{"compound": "O vacancy near the interface of SiO2 on the ±c polar faces of 4H-SiC", "system": "3.1 Å into the a-SiO2 from interface 1, (0001) Si face of 4H-SiC in contact with SiO2, bonded to 2 Si", "method": "r2SCAN", "remark": "one site in one model; shallow levels aren't counted", "stable charge state at the VBM of 4H-SiC [e]": 2, "stable charge q for a Fermi energy at the 4H-SiC conduction-band edge [e]": 0.00}